Simulation summary

Crystal	Space group	Method	Result
V3Mo3Sn2	R32	DFT (r2SCAN)	C11 327 GPa; C12 139 GPa; C13 151 GPa; C33 314 GPa; C44 111 GPa; C14 22.1 GPa
Ba₂MnTaO₆	Pnma	r2SCAN+U	C44 99.9 GPa; C55 65.7 GPa; C66 108 GPa
YWN₃	Pmc2₁	DFT (r2SCAN)	C11 343 GPa; C12 181 GPa; C13 130 GPa; C22 270 GPa; C23 71.1 GPa; C33 202 GPa
Ti₄C₂S	Cmcm	DFT (r2SCAN)	C11 370 GPa; C12 113 GPa; C13 105 GPa; C22 281 GPa; C23 146 GPa; C33 315 GPa
C₁₇H₁₂ClNO	P1̄	r2SCAN+rVV10	C44 3.0 GPa; C55 5.6 GPa; C66 6.5 GPa; C14 0.2 GPa; C15 1.1 GPa; C16 6.8 GPa
In₅As₃S₃	Pmm2	r2SCAN+rVV10	C11 83.3 GPa; C12 12.2 GPa; C13 26.3 GPa; C22 76.4 GPa; C23 26.1 GPa; C33 46.8 GPa
TaPd₈Al₂	Immm	DFT (r2SCAN)	C44 78.3 GPa; C55 88.2 GPa; C66 87.8 GPa
β-calcium borohydride	P4₂/m	DFT (r2SCAN)	C11 28.6 GPa; C12 12.1 GPa; C13 12.0 GPa; C33 59.4 GPa; C44 11.4 GPa; C66 12.1 GPa
Mg₂RhAu₄	I4/mmm	DFT (r2SCAN)	C11 224 GPa; C12 68.7 GPa; C13 91.9 GPa; C33 150 GPa; C44 59.2 GPa; C66 33.1 GPa
SrPt₄P₆	C2/c	DFT (r2SCAN)	C11 253 GPa; C12 137 GPa; C13 66.6 GPa; C22 271 GPa; C23 73.2 GPa; C33 313 GPa
Ti₄Co₃Cu	Pmmm	DFT (r2SCAN)	C11 238 GPa; C12 107 GPa; C13 106 GPa; C22 265 GPa; C23 83.7 GPa; C33 269 GPa
La₇Ta₃W₄O₃₀	P1̄	DFT (r2SCAN)	C24 -2.7 GPa; C25 4.7 GPa; C26 0.0 GPa; C34 -3.8 GPa; C35 -4.5 GPa; C36 -2.8 GPa